Computed values

compound & symmetry & system & functional & result \\
\hline
FeNi$_{2}$W intermetallic & P4/mmm & Mn-on-Fe substitution (Mn$_\text{Fe}$), with 25% manganese & HSE12s & average DOS within approximately ±0.4 eV of the Fermi level 0.508 states/eV per atom \\
Zn$_{3}$Hg$_{3}$Se$_{2}$Te$_{4}$ & Pmm2 & - & HSE06 & computed E$_{gap}$ 0.6 eV \\